Calculated properties

- Sc4BiSe3 [P2/c, no. 13]: HSE06 density of states within about 0.4 eV of the Fermi energy 0.444 states/eV per atom
- WHfS2Te2 [P-3m1, no. 164]: r2SCAN density of states within about 0.4 eV of the Fermi energy 0.451 states/eV per atom
- Mg3IrO6 [R-3, no. 148], +2% biaxial strain parallel to (0001): AM05 density of states within about 0.4 eV of the Fermi energy 0.623 states/eV per atom, strain-induced change in total energy 5.691 meV atom⁻¹, mean in-plane stress (negative in compression) 4.304 GPa
- LaSb2 [P4/nmm, no. 129]: rMS-RPBEl density of states within about 0.4 eV of the Fermi energy 0.691 states/eV per atom
- Cr3S4 [R-3, no. 148], 8 GPa: mBEEF density of states within about 0.4 eV of the Fermi energy 0.549 states/eV per atom
- Ag2MnGaSe4 [Fmm2, no. 42]: r2SCAN density of states within about 0.4 eV of the Fermi energy 0.329 states/eV per atom, spin polarization near EF 68.72 %, maximum atom-resolved spin moment 4.106 Bohr magnetons
- U2CoS5 [C2/c, no. 15], +4.5% biaxial strain parallel to (001): PBEsol+SOC density of states within about 0.4 eV of the Fermi energy 1.400 states/eV per atom, maximum atom-resolved spin moment 1.367 Bohr magnetons, maximum magnitude of the site-projected orbital moment 1.680 Bohr magnetons
- KUCuS3 [Cmcm, no. 63], uniaxial strain ∥ [001]: +1%: PBEsol+SOC density of states within about 0.4 eV of the Fermi energy 0.847 states/eV per atom, maximum atom-resolved spin moment 1.635 Bohr magnetons, maximum magnitude of the site-projected orbital moment 2.266 Bohr magnetons
- Co6NiTi2Si2 [P3m1]: mBEEF density of states within about 0.4 eV of the Fermi energy 0.848 states/eV per atom
- Ag3Te6BrCl2 [P1, no. 1], 3 GPa: HSE06 (remark: doubtful: the average over energy may be far from the value at the Fermi level itself, and can even change the other way) density of states within about 0.4 eV of the Fermi energy 0.167 states/eV per atom
- Ca3HfRh8 [P3m1, no. 156]: PBEsol density of states within about 0.4 eV of the Fermi energy 0.801 states/eV per atom
- SnPbC2 [P3m1]: rev-vdW-DF2 density of states within about 0.4 eV of the Fermi energy 0.176 states/eV per atom
- Th3P4-type La3Te4, uniaxial strain ∥ [110]: -2%: optB88-vdW density of states within about 0.4 eV of the Fermi energy 0.851 states/eV per atom
- RuFeCoGa [P4/nmm, no. 129]: HSE06 density of states within about 0.4 eV of the Fermi energy 0.400 states/eV per atom, spin polarization near EF -23.61 %, maximum atom-resolved spin moment 3.298 Bohr magnetons
- Ga6Se3S2 [R-3m, no. 166]: PBEsol density of states within about 0.4 eV of the Fermi energy 0.332 states/eV per atom
- Pd4AgAu2 [C2, no. 5], atomic ordering with C2 symmetry: PBEsol density of states within about 0.4 eV of the Fermi energy 1.061 states/eV per atom, total energy with respect to the C2/c-ordered phase -0.823 meV atom⁻¹
- NbRh [Pmma]: r2SCAN density of states within about 0.4 eV of the Fermi energy 0.860 states/eV per atom, modulus of rigidity (Hill average) 71.29 GPa, Young's modulus (Voigt–Reuss–Hill average) 194.2 GPa, polycrystalline Poisson's ratio ν (Hill average) 0.362, vL (polycrystal) 5.627 km s⁻¹, vt (polycrystal) 2.619 km s⁻¹
- ordered PtS1.25Te0.75 [Pm, no. 6]: r2SCAN+D3(BJ) density of states within about 0.4 eV of the Fermi energy 0.239 states/eV per atom
- MgAu4Sb2 [P42/mnm, no. 136]: r2SCAN-L density of states within about 0.4 eV of the Fermi energy 0.287 states/eV per atom
- Zr4PdPt3Ge4 [Pm]: PBEsol (remark: doubtful: the average over energy may be far from the value at the Fermi level itself, and can even change the other way) density of states within about 0.4 eV of the Fermi energy 0.293 states/eV per atom
- Ag3GeTe4 [Pmn21, no. 31]: r2SCAN density of states within about 0.4 eV of the Fermi energy 0.491 states/eV per atom
- Ca2IrO4 [Cmce, no. 64], 8 GPa: r2SCAN density of states within about 0.4 eV of the Fermi energy 0.464 states/eV per atom
- SrPd4O8 [R-3m, no. 166]: revTPSS (remark: doubtful: the average over energy may be far from the value at the Fermi level itself, and can even change the other way) density of states within about 0.4 eV of the Fermi energy 0.788 states/eV per atom
- Fe5Co2Ni5 [C2/m, no. 12], strained +2.25% in shear between [010] and [001]: HSE06 density of states within about 0.4 eV of the Fermi energy 0.302 states/eV per atom, spin polarization near EF -32.65 %, maximum atom-resolved spin moment 3.323 Bohr magnetons
- FePt4Pd [P4/mmm, no. 123], 120-degree spiral spin configuration: PBEsol (remark: doubtful) density of states within about 0.4 eV of the Fermi energy 1.308 states/eV per atom, maximum atom-resolved spin moment 2.844 Bohr magnetons, total energy with respect to the ferromagnetically initialised state 104.8 meV per Fe atom
- TiAlPt10P2 [I4/mmm]: LDA density of states within about 0.4 eV of the Fermi energy 0.442 states/eV per atom
- Ag2Cu4Au3Sn3 [P3m1, no. 156]: PBEsol density of states within about 0.4 eV of the Fermi energy 0.251 states/eV per atom
- HfTiIn4Al6 [I-42m, no. 121]: r2SCAN+D3(BJ)-ATM density of states within about 0.4 eV of the Fermi energy 0.453 states/eV per atom
- Ag8In3Sn [R3m]: PBEsol density of states within about 0.4 eV of the Fermi energy 0.337 states/eV per atom
- CoNiAl12 [P-1, no. 2]: HSE06 density of states within about 0.4 eV of the Fermi energy 0.307 states/eV per atom
- PdAg2Cu3Sn6 [P3m1, no. 156], uniaxial strain ∥ [0001]: +2%: LDA density of states within about 0.4 eV of the Fermi energy 0.373 states/eV per atom
- Ti4InAs3 [P63/mmc, no. 194], +1% biaxial strain parallel to (11-20): r2SCAN density of states within about 0.4 eV of the Fermi energy 0.650 states/eV per atom, strain-induced change in total energy 1.784 meV atom⁻¹, mean in-plane stress (negative in compression) 1.776 GPa